Computed values

According to r2SCAN-D4/SMD//B3LYP-D4, the aqueous cleavage of the Ge-O bond of Ge(OH)3-OH by H2O2 (keeping its O-O bond) (3 further explicit waters, etchant at 1 mol/L, associative path) (remark: this method missed its lab check; the change with temperature is unreliable) has a log10 of the Eyring rate per bond in s⁻¹ (80 °C, 1 mol/L of etchant) of 4.7. At the LC-ωPBE-D3(BJ)/SMD//B3LYP-D4 level, the neutral hydrolysis of the Si–H bond of SiGe in aqueous media (cluster model: Si(GeH₃)₂F–H) (3 further explicit waters, in pure water, associative path) (remark: this method missed its lab check; the change with temperature is unreliable) shows a log10 of the Eyring rate per bond in s⁻¹ (80 °C, in pure water) of 0.1 and a log10 of the Eyring rate per bond in s⁻¹ (160 °C, in pure water) of 0.9. At the r2SCAN-D4/SMD//B3LYP-D4 level, In–As bond cleavage in InCl₂(H₂O)-AsH₂ (a cluster model of InAs) by H₃PO₄ in aqueous solution (3 further explicit waters, etchant at 1 mol/L, a path on which the metal first binds the new group) (remark: this method missed its lab check; the change with temperature is unreliable; the metal has fewer neighbors than in many solids, so may react far more easily than its film; the metal may hold too few waters; ωB97M-V's barriers on metals are below measured ones) shows a log10 of the Eyring rate per bond in s⁻¹ (80 °C, 1 mol/L of etchant) of 4.1 and a log10 of the Eyring rate per bond in s⁻¹ (160 °C, 1 mol/L of etchant) of 3.7. At the LC-ωPBE-D3(BJ)/SMD//B3LYP-D4 level, the aqueous-phase H₂SO₅ oxidation of the Si(SiH₃)F₂-SiH₃ cluster model of Si at its Si-Si bond (3 further explicit waters, etchant at 1 mol/L, its parts already together, multistep oxidation) (remark: this method missed its lab check; the change with temperature is unreliable) shows a log10 of the Eyring rate per bond in s⁻¹ (80 °C, 1 mol/L of preassociated etchant) of -2.0 and a log10 of the Eyring rate per bond in s⁻¹ (130 °C, 1 mol/L of preassociated etchant) of -1.4. At the r2SCAN-D4/SMD//B3LYP-D4 level, the aqueous cleavage of the Si-N bond of Si(OSi(OH)3)(OH)2-NHSiH3 (a cluster model of nitride with silica on it) by acid hydrolysis with H3O⁺ (3 further explicit waters, etchant at 1 mol/L, associative path) (remark: this method missed its lab check; the change with temperature is unreliable; ωB97M-V's Si-N barriers are far below those from measured etch rates) shows a log10 of the Eyring rate per bond in s⁻¹ (80 °C, 1 mol/L of etchant) of 5.9 and a log10 of the Eyring rate per bond in s⁻¹ (160 °C, 1 mol/L of etchant) of 4.9. At the r2SCAN-D4/SMD//B3LYP-D4 level, F⁻-induced Si–N bond scission in the SiBN model cluster Si(NH₂)₃-NHBH₂ in water (3 further explicit waters, etchant at 1 mol/L, associative path) (remark: this method missed its lab check; the change with temperature is unreliable; ωB97M-V's Si-N barriers are far below those from measured etch rates) shows a log10 of the Eyring rate per bond in s⁻¹ (80 °C, 1 mol/L of etchant) of -3.6. According to PBE0-D3(BJ)/SMD//B3LYP-D4, F⁻-induced Sn–O bond scission in the SnO₂ model cluster Sn(OH)₃-OSn(OH)₃ in water (6 further explicit waters, etchant at 1 mol/L, a path on which the metal first binds the new group) (remark: this method missed its lab check; the change with temperature is unreliable; rough, as its top isn't a saddle; a lower path may exist; the metal has fewer neighbors than in many solids, so may react far more easily than its film; the metal may hold too few waters; ωB97M-V's barriers on metals are below measured ones; forms with a further bridge, which can be much lower, were left out) has a log10 of the Eyring rate per bond in s⁻¹ (80 °C, 1 mol/L of etchant) of 2.7. According to r2SCAN-D4/SMD//B3LYP-D4, the reaction of Ti(OH)₃–OTi(OH)₃ (model compound for TiO₂) with HF and the H₃O⁺ ion that cleaves the Ti–O linkage in water (3 further explicit waters, etchant at 1 mol/L, its parts already together, a path on which the metal first binds the new group) (remark: this method missed its lab check; the change with temperature is unreliable; the metal has fewer neighbors than in many solids, so may react far more easily than its film; the metal may hold too few waters; ωB97M-V's barriers on metals are below measured ones; forms with a further bridge, which can be much lower, were left out) has a log10 of the Eyring rate per bond in s⁻¹ (80 °C, 1 mol/L of preassociated etchant) of 5.5.